First-principles data

1. La3DyO6 (R-3): HSE06 hybrid DFT (remark: 4f levels left out) calculated band gap E_g 5.34 eV
2. AcRhH6 (R-3m): HSE06 hybrid DFT calculated band gap E_g 3.19 eV
3. FeGa2VO6 (C2/c): HSE06 hybrid DFT calculated band gap E_g 1.26 eV
4. La2CoFeO6 (R-3): GW (G0W0 from r2SCAN) calculated band gap E_g 1.92 eV